DFT results

Compound	Theory	Remark	Result
a single Pb adatom on Rh(110)	DFT-PBEsol	-	distance to the nearest Rh atom (at the easiest hop's saddle) 2.62 Å; height above the clean surface's outermost atom (at the easiest hop's saddle) 1.68 Å; Bader charge (at the easiest hop's saddle) 0.47 e; magnitude of its Hirshfeld spin moment (at the easiest hop's saddle) 0.00 μB
a single Ru adatom on two layers of pseudomorphic Rh on Cu(111)	r²SCAN+rVV10	a lower site may have been missed; the adatom is metastable, as it's lower once it enters or rearranges the surface; the adatom is partly embedded, or the surface buckles under it; probably depends on the cell's size; functionals disagree on its spin; the slab's magnetism may be an artefact; the added element's arrangement is assumed	distance to the nearest Rh atom (at its lowest site) 2.46 Å; height above the clean surface's outermost atom (at its lowest site) 1.04 Å; Bader charge (at its lowest site) 0.20 e; magnitude of its Hirshfeld spin moment (at its lowest site) 1.48 μB